TASK predicts that an O vacancy near the interface of Al2O3 on cation-terminated In0.5Ga0.5As(001) (5.8 Å into the amorphous Al2O3 from interface 2, the lower cation-terminated (001) face of In0.5Ga0.5As against Al2O3, at a site bonded to 3 Al) (remark: one site in one model; a metastable level in HSE06; a nearby site is lower; a lower state of another sort isn't counted; not converged with the cell's size; a lower structure may be missing; the same calculation in HSE06 missed its lab check) has a transition level above valence band of In0.5Ga0.5As (+2/+1) of 0.23 eV.